Simulation summary

Formula, Space group, Functional, Result
C28H20CoN8O12, "C2, No. 5", r2SCAN+rVV10, average Co Bader charge 1.36 e; average C Bader charge 0.32 e; average O Bader charge -0.73 e; average N Bader charge -0.48 e; average H Bader charge 0.11 e
Ti5MoC6, "C2/m, No. 12", DFT (r2SCAN), C44 215 GPa; C55 214 GPa; C66 206 GPa; C15 -12.6 GPa; C25 13.1 GPa; C35 -0.5 GPa
MnPSe4, "C2/m, No. 12", r2SCAN+rVV10, log-log slope of magnetic moment versus volume 0.34; inverse volume compressibility 30.0 GPa
DyNi2B2C, I4/mmm, DFT (r2SCAN), real relative permittivity (n² − k²) at 633 nm 2.4; Im(ε) at 633 nm 18
double perovskite NaHoNiWO6, -, r2SCAN+U, average Na Bader charge 0.89 e; average Ho Bader charge 2.22 e; average Ni Bader charge 1.38 e; average W Bader charge 3.16 e; average O Bader charge -1.27 e
LiSrAcS3, P21/m, hybrid DFT (HSE06), calculated minimum direct band gap 2.79 eV; calculated band-gap energy (incl. SOC) 2.75 eV; calculated direct band gap with SOC 2.79 eV
Ca2Rh5ZnSi2, "P4/mbm, No. 127", DFT (r2SCAN), product of resistivity and electron mean free path along the least favourable axis 33.1 ×10⁻¹⁶ Ω m²
Ba5Ga2Sb, "I4/mcm, No. 140", DFT (r2SCAN), formation energy -0.67 eV per atom
Ba8Te4Se3S, "R-3m, No. 166", r2SCAN+rVV10, average Ba Bader charge 1.43 e; average Te Bader charge -1.40 e; average Se Bader charge -1.45 e; average S Bader charge -1.49 e
Y3MgAgAu2In2, "Amm2, No. 38", DFT (r2SCAN), width of the hyperbolic frequency range 0.00 eV; mean imaginary part of the interband dielectric function from 800 to 2500 nm 31
Cr4SnTe8, R-3m, r2SCAN+rVV10, orbital-resolved DOS at EF for Cr 3d (eV⁻¹ per Cr atom) 0.23; orbital-resolved DOS at EF for Sn 5s (eV⁻¹ per Sn atom) 0.17; orbital-resolved DOS at EF for Sn 5p (eV⁻¹ per Sn atom) 0.12; orbital-resolved DOS at EF for Te 5s (eV⁻¹ per Te atom) 0.010; orbital-resolved DOS at EF for Te 5p (eV⁻¹ per Te atom) 0.41
C10H10Cl2, "P21, No. 4", hybrid DFT (HSE06), calculated band gap 4.66 eV